| Compound | System | Method | Remark | Areal density of contacts from the film's N to the electrode's Ti [per nm²] | Shortest length of contacts from the film's N to the electrode's Ti [Å] | Mean length of contacts from the film's N to the electrode's Ti [Å] | Areal density of contacts from the film's Al to the electrode's Ti [per nm²] | Shortest length of contacts from the film's Al to the electrode's Ti [Å] | Mean length of contacts from the film's Al to the electrode's Ti [Å] |
|---|---|---|---|---|---|---|---|---|---|
| shorted thin-film capacitor of wurtzite-structured Al$_{0.67}$Sc$_{0.33}$N(0001) with Ti-terminated TiN(111) as top and bottom electrodes | single-domain film 16 cation planes thick, atomically sharp contacts, less abundant cation ordered in zigzag chains, rock-salt TiN strained to match the film, interface at the tail of the polarization vector | r2SCAN+rVV10 | not checked against measurements; the electrode is strained by up to 5.6% | 25.3 | 2.23 | 2.31 | 14.5 | 2.63 | 2.86 |
| shorted thin-film capacitor of wurtzite-structured Al$_{0.67}$Sc$_{0.33}$N(0001) with Ti-terminated TiC(111) as top and bottom electrodes | thickness: 8 cation planes, alloy ordering: zigzag chains of the minority cation, electrodes: B1 TiC strained to the film, model: abrupt, single-domain, interface: the one P points to | r2SCAN+rVV10 | not checked against measurements; the electrode is strained by up to 7.1% | 10.9 | 2.56 | 2.59 | 21.7 | 2.77 | 2.78 |